{"compound": "a-InGaZnO (In:Ga:Zn = 1:2:1)", "system": "O atom (bonded to 2 Ga and 1 Zn; 3.20 Å from the defect) at an O vacancy holding one H (charge +1; as H on metal; the missing O was bonded to 1 In, 1 Ga and 1 Zn; nearest metals Zn at 2.0 Å, Ga at 2.0 Å, In at 2.9 Å, Ga at 3.1 Å and Ga at 3.2 Å)", "method": "LAK on r2SCAN geometries", "remark": "such values missed their lab check; a learned potential made the glass", "nuclear quadrupole coupling constant C_Q of ¹⁷O [MHz]": 4.68}
{"compound": "a-InGaZnO (In:Ga:Zn = 1:1:2)", "system": "O atom (bonded to 1 In, 1 Ga and 1 Zn at 1.82 to 2.12 Å), defect-free, quenched sample 8", "method": "r2SCAN with semicore states", "remark": "such values missed their lab check; a learned potential made the glass", "nuclear quadrupole coupling constant C_Q of ¹⁷O [MHz]": 5.37}
{"compound": "amorphous In-Ga-O with In:Ga = 3:1", "system": "O atom (bonded to 2 In and 1 Ga; 3.40 Å from the defect) at an O vacancy (charge +2; the missing O was bonded to 2 In and 1 Ga; nearest metals Ga at 2.0 Å, In at 2.5 Å, In at 3.0 Å, In at 3.2 Å and Ga at 3.4 Å)", "method": "LAK on r2SCAN geometries", "remark": "such values missed their lab check; a learned potential made the glass; includes a lasting rearrangement of the glass", "nuclear quadrupole coupling constant C_Q of ¹⁷O [MHz]": 5.08}
{"compound": "a-InGaZnO (In:Ga:Zn = 5:1:3)", "system": "O atom (bonded to 1 In and 2 Ga; 3.12 Å from the defect) at an O vacancy with one H 2.4 Å away (charge -1; as H on metal; the missing O was bonded to 2 In, 1 Ga and 1 Zn; the metals nearest to the vacant site are In at 1.5 Å, In at 1.8 Å, Zn at 2.6 Å, Ga at 2.9 Å and Zn at 3.7 Å)", "method": "HSE06 on r2SCAN geometries", "remark": "such values missed their lab check; a learned potential made the glass; it may ionize in a larger cell; metals trap two of the electrons, and in HSE06 such forms are almost never as stable as charge +1", "nuclear quadrupole coupling constant C_Q of ¹⁷O [MHz]": 5.36}
{"compound": "amorphous In-Ga oxide (In:Ga = 2:1)", "system": "O atom (bonded to 3 In and 1 Ga at 1.89 to 2.44 Å), defect-free, quenched sample 6", "method": "r2SCAN with semicore states", "remark": "such values missed their lab check; a learned potential made the glass", "nuclear quadrupole coupling constant C_Q of ¹⁷O [MHz]": -2.74}
{"compound": "amorphous Ga-Zn-O with Ga:Zn = 2:1", "system": "O atom (bonded to 2 Ga and 1 Zn; 2.92 Å from the defect) at an O vacancy holding one H (charge -1; as H on metal; the missing O was bonded to 3 Ga; nearest metals Ga at 1.5 Å, Ga at 1.7 Å, Ga at 2.1 Å, Zn at 3.6 Å and Ga at 3.6 Å)", "method": "HSE06 on r2SCAN geometries", "remark": "such values missed their lab check; a learned potential made the glass; metals trap two of the electrons; the sign means little, as η is near 1", "nuclear quadrupole coupling constant C_Q of ¹⁷O [MHz]": -5.00}
{"compound": "a-InGaZnO (In:Ga:Zn = 4:1:1)", "system": "O atom (bonded to 3 In and 1 Zn; 3.05 Å from the defect) at an O vacancy (charge +2; the missing O was bonded to 2 In and 1 Ga; nearest metals Ga at 2.2 Å, In at 2.3 Å, In at 2.4 Å, Zn at 3.0 Å and In at 3.0 Å)", "method": "HSE06 on r2SCAN geometries", "remark": "such values missed their lab check; a learned potential made the glass; includes a lasting rearrangement of the glass", "nuclear quadrupole coupling constant C_Q of ¹⁷O [MHz]": 4.58}
{"compound": "amorphous In-Ga-Zn oxide (In:Ga:Zn = 2:3:1)", "system": "O atom (bonded to 1 In and 2 Ga; 3.88 Å from the defect) at an O vacancy holding one H (charge -1; as H on metal; the missing O was bonded to 2 In, 1 Ga and 1 Zn; nearest metals In at 1.7 Å, Zn at 2.2 Å, Ga at 2.3 Å, In at 3.1 Å and Ga at 3.4 Å)", "method": "r2SCAN", "remark": "such values missed their lab check; a learned potential made the glass; it may ionize in a larger cell; metals trap two of the electrons, and in HSE06 such forms are almost never as stable as charge +1", "nuclear quadrupole coupling constant C_Q of ¹⁷O [MHz]": 4.70, "EFG asymmetry parameter η": 0.23}
{"compound": "a-InGaZnO (In:Ga:Zn = 1:4:1)", "system": "O atom (bonded to 3 Ga at 1.83 to 1.99 Å), defect-free, quenched sample 7", "method": "LAK on r2SCAN geometries", "remark": "such values missed their lab check; a learned potential made the glass", "nuclear quadrupole coupling constant C_Q of ¹⁷O [MHz]": -4.56}
{"compound": "amorphous In-Ga-O with In:Ga = 1:5", "system": "O atom (bonded to 3 Ga; 2.97 Å from the defect) at interstitial H (charge -1; as a hydroxyl; nearest metals Ga at 2.2 Å, In at 2.6 Å, Ga at 2.8 Å, Ga at 2.8 Å and Ga at 3.1 Å)", "method": "r2SCAN", "remark": "such values missed their lab check; a learned potential made the glass; metals trap two of the electrons, and in HSE06 such forms are almost never as stable as charge +1; includes a lasting rearrangement of the glass", "nuclear quadrupole coupling constant C_Q of ¹⁷O [MHz]": 5.74, "EFG asymmetry parameter η": 0.50}
{"compound": "amorphous In-Zn-O with In:Zn = 2:1", "system": "O atom (bonded to 4 In at 2.17 to 2.41 Å), defect-free, quenched sample 8", "method": "r2SCAN with semicore states", "remark": "such values missed their lab check; a learned potential made the glass; the sign means little, as η is near 1", "nuclear quadrupole coupling constant C_Q of ¹⁷O [MHz]": 2.18}
{"compound": "amorphous In-Ga-O with In:Ga = 1:2", "system": "O atom (bonded to 1 In and 2 Ga at 1.88 to 2.26 Å), defect-free, quenched sample 7", "method": "LAK on r2SCAN geometries", "remark": "such values missed their lab check; a learned potential made the glass; the sign means little, as η is near 1", "nuclear quadrupole coupling constant C_Q of ¹⁷O [MHz]": -4.14}
{"compound": "a-InGaZnO (In:Ga:Zn = 5:1:6)", "system": "O atom (bonded to 1 In and 3 Zn; 3.04 Å from the defect) at an O vacancy (charge 0; the missing O was bonded to 2 In and 2 Zn; nearest metals In at 1.6 Å, In at 1.9 Å, Zn at 2.3 Å, Zn at 2.7 Å and Zn at 2.9 Å)", "method": "r2SCAN", "remark": "such values missed their lab check; a learned potential made the glass", "nuclear quadrupole coupling constant C_Q of ¹⁷O [MHz]": 1.68, "EFG asymmetry parameter η": 0.83}
{"compound": "amorphous In-Ga oxide (In:Ga = 1:1)", "system": "O atom (bonded to 3 In at 2.04 to 2.14 Å), defect-free, quenched sample 5", "method": "r2SCAN with semicore states", "remark": "such values missed their lab check; a learned potential made the glass", "nuclear quadrupole coupling constant C_Q of ¹⁷O [MHz]": 6.50}
{"compound": "a-InGaZnO (In:Ga:Zn = 1:3:2)", "system": "O atom (bonded to 1 In and 2 Ga at 1.87 to 2.18 Å), defect-free, quenched sample 8", "method": "LAK on r2SCAN geometries", "remark": "such values missed their lab check; a learned potential made the glass", "nuclear quadrupole coupling constant C_Q of ¹⁷O [MHz]": 3.86}
{"compound": "glassy InGaZnO4", "system": "O atom (bonded to 1 In and 2 Ga; 3.08 Å from the defect) at an O vacancy with one H 2.4 Å away (charge -1; as H on metal; the missing O was bonded to 3 In and 1 Ga; the metals nearest to the vacant site are Ga at 1.4 Å, In at 1.9 Å, In at 2.1 Å, In at 2.5 Å and Ga at 3.4 Å)", "method": "r2SCAN", "remark": "such values missed their lab check; a learned potential made the glass; it may ionize in a larger cell; metals trap two of the electrons, and in HSE06 such forms are almost never as stable as charge +1", "nuclear quadrupole coupling constant C_Q of ¹⁷O [MHz]": 3.60, "EFG asymmetry parameter η": 0.77}
{"compound": "amorphous Ga-Zn-O with Ga:Zn = 1:5", "system": "O atom (bonded to 2 Ga and 1 Zn; 2.72 Å from the defect) at an O vacancy holding two H (charge 0; as two H on metals; the missing O was bonded to 2 Ga and 1 Zn; nearest metals Ga at 1.8 Å, Zn at 2.0 Å, Ga at 2.8 Å, Zn at 3.2 Å and Zn at 3.3 Å)", "method": "HSE06 on r2SCAN geometries", "remark": "such values missed their lab check; a learned potential made the glass; includes a lasting rearrangement of the glass; the sign means little, as η is near 1", "nuclear quadrupole coupling constant C_Q of ¹⁷O [MHz]": -5.09}
{"compound": "a-InGaZnO (In:Ga:Zn = 3:2:1)", "system": "O atom (bonded to 2 In and 1 Ga; to 2 In and 2 Ga without the defect; 2.58 Å from the defect) at interstitial H (charge -1; as H on metal; nearest metals Ga at 1.7 Å, In at 2.1 Å, In at 2.1 Å, In at 2.9 Å and Ga at 3.2 Å)", "method": "r2SCAN", "remark": "such values missed their lab check; a learned potential made the glass; usually not the lowest form at this charge", "nuclear quadrupole coupling constant C_Q of ¹⁷O [MHz]": 2.60, "EFG asymmetry parameter η": 0.18}
{"compound": "a-InGaZnO (In:Ga:Zn = 2:1:3)", "system": "O atom (bonded to 2 Ga and 1 Zn; 3.43 Å from the defect) at interstitial H (charge +1; as a hydroxyl; nearest metals Ga at 2.5 Å, In at 2.5 Å, Ga at 2.8 Å, Zn at 2.9 Å and In at 2.9 Å)", "method": "HSE06 on r2SCAN geometries", "remark": "such values missed their lab check; a learned potential made the glass; the sign means little, as η is near 1", "nuclear quadrupole coupling constant C_Q of ¹⁷O [MHz]": -4.16}
{"compound": "a-InGaZnO (In:Ga:Zn = 3:1:1)", "system": "O atom (bonded to 3 In and 1 Zn; 3.30 Å from the defect) at interstitial H (charge -1; as a hydroxyl; nearest metals In at 2.7 Å, In at 2.7 Å, In at 2.7 Å, In at 2.8 Å and Ga at 3.1 Å)", "method": "LAK on r2SCAN geometries", "remark": "such values missed their lab check; a learned potential made the glass; metals trap two of the electrons, and in HSE06 such forms are almost never as stable as charge +1; includes a lasting rearrangement of the glass", "nuclear quadrupole coupling constant C_Q of ¹⁷O [MHz]": -1.49}
{"compound": "amorphous In-Zn-O with In:Zn = 1:1", "system": "O atom (bonded to 2 In and 1 Zn at 1.93 to 2.19 Å), defect-free, quenched sample 6", "method": "r2SCAN with semicore states", "remark": "such values missed their lab check; a learned potential made the glass", "nuclear quadrupole coupling constant C_Q of ¹⁷O [MHz]": 5.09}
{"compound": "amorphous Ga-Zn-O with Ga:Zn = 5:1", "system": "O atom (bonded to 3 Ga; 2.73 Å from the defect) at an O vacancy holding one H (charge -1; as H on metal; the missing O was bonded to 2 Ga and 1 Zn; nearest metals Ga at 1.6 Å, Ga at 1.6 Å, Zn at 2.3 Å, Ga at 2.9 Å and Ga at 3.1 Å)", "method": "r2SCAN", "remark": "such values missed their lab check; a learned potential made the glass; metals trap two of the electrons", "nuclear quadrupole coupling constant C_Q of ¹⁷O [MHz]": 5.69, "EFG asymmetry parameter η": 0.42}
{"compound": "amorphous In-Ga-Zn oxide (In:Ga:Zn = 2:1:2)", "system": "O atom (bonded to 3 In and 1 Zn at 2.02 to 2.24 Å), defect-free, quenched sample 6", "method": "r2SCAN with semicore states", "remark": "such values missed their lab check; a learned potential made the glass", "nuclear quadrupole coupling constant C_Q of ¹⁷O [MHz]": 2.46}
{"compound": "amorphous In-Zn oxide (In:Zn = 1:3)", "system": "O atom (bonded to 1 In and 3 Zn at 1.94 to 2.20 Å), defect-free, quenched sample 5", "method": "LAK on r2SCAN geometries", "remark": "such values missed their lab check; a learned potential made the glass", "nuclear quadrupole coupling constant C_Q of ¹⁷O [MHz]": 2.41}